| Formula | Symmetry | Case | Method | Remark | Result | measured |
|---|---|---|---|---|---|---|
| GaAl2N3 | C222 | - | LAK | - | harmonic average of the effective mass of holes over crystal directions 0.673 m₀ | - |
| Ca3NSb | Pm-3m | on the lattice of Ca3NBi | DFT (PBEsol) | - | harmonic average of the effective mass of holes over crystal directions 0.146 m₀; Hill-averaged shear modulus G_H 50.10 GPa; E_VRH 115.9 GPa; elastic constant C11 123.0 GPa; elastic constant C12 23.04 GPa | - |
| H2SeO4 | P2_12_12_1 | +0.5% uniaxial deformation along [010] | DFT-LDA | doubtful | harmonic average of the effective mass of holes over crystal directions 4.386 m₀ | - |
| CeTh2O6 | Immm | -1.6% uniaxial deformation along [001] | DFT (PBEsol) | doubtful | harmonic average of the effective mass of holes over crystal directions 1.205 m₀ | - |
| PbCd4S4Se | I-4m2 | -3% biaxial strain in the (100) plane | PBE+D3 | - | harmonic average of the effective mass of holes over crystal directions 1.862 m₀ | - |
| Sr2SnTiO6 | Fm-3m | at 15 GPa | DFT (PBE) | - | harmonic average of the effective mass of holes over crystal directions 1.079 m₀ | - |
| zinc-blende SiGe | - | (001) plane strained biaxially by +1.5%, remaining dimensions unchanged | GLLB-SC | - | harmonic average of the effective mass of holes over crystal directions 0.132 m₀ | - |
| Sc2YLaO6 | Pm | P = 1.5 GPa | WC | doubtful | harmonic average of the effective mass of holes over crystal directions 2.250 m₀ | - |
| ZnMg2O3 | Immm | - | DFT (PBEsol) | doubtful | harmonic average of the effective mass of holes over crystal directions 2.342 m₀ | - |
| Ga4PAs3 | P3m1 | P = 1.5 GPa | DFT (PBE) | - | harmonic average of the effective mass of holes over crystal directions 0.111 m₀ | - |
| MnGeO3 | R3c | - | mBJ | not the ground state | harmonic average of the effective mass of holes over crystal directions 4.818 m₀; highest spin moment of any atom 4.539 μ_B | MnGeO3 (orthorhombic, Pbca): ordered moment = 4.37 μB (for Mn, 1.1 K, Mn I site) |
| α-LiH2N | - | ε_biax = -4.5% in the (110) plane | DFT (PBEsol) | doubtful: two programs disagree under PBEsol | harmonic average of the effective mass of holes over crystal directions 4.209 m₀ | - |